compound & space group & functional & result \\
\hline
BiAlBr$_6$ (bismuth aluminum bromide) & P$\bar{1}$ & GGA-PBE & magnetic moment 0.0 μB per atom \\
AgAsS2 & R-3 & r2SCANh & formation energy -0.2 eV per atom \\